DFT results

At the r²SCAN level, Sr2IrGaO6 [C2/m] shows a D(E) averaged from about 0.4 eV below to about 0.4 eV above E_F of 0.317 states/eV per atom, a spin polarisation in the vicinity of the Fermi level of -78.92 % and a largest single-site spin moment (m_max) of 1.098 Bohr magnetons.
According to HSE, the (110) surface of NbFeIrAl [F-43m] (6.4 Å film) has a calculated VBM–CBM gap of 0.0 eV.
At the r²SCAN level, a neutral vacant Ir site (Va_Ir) in Ca5Ir2Bi [Fmmm] (vs. pure elements, 32 atoms/cell) shows an E_form of 1.2 eV.
According to HSE, a Pt3Ga(1 0 1) slab [I4/mcm] (thickness t = 9.0 Å) has a calculated VBM–CBM gap of 0.0 eV.
At the HSE level, a neutral K vacancy in RbKSe5 [Cm] (28-atom cell, from the pure elements) (remark: doubtful: it includes the strain energy of another functional's geometry) shows an E_form of 3.0 eV.
According to r²SCAN, SrScP [P4/nmm] has a D(E) averaged from about 0.4 eV below to about 0.4 eV above E_F of 0.768 states/eV per atom.
At the HSE level, a Fe atom occupying a Co lattice site (Fe_Co) in Ta2Co [I4/mcm] (1 out of 8) shows a D(E) averaged from about 0.4 eV below to about 0.4 eV above E_F of 0.647 states/eV per atom.
According to LDA, Cr3N2 [R-3c] has a D(E) averaged from about 0.2 eV below to about 0.2 eV above E_F of 0.989 states/eV per atom.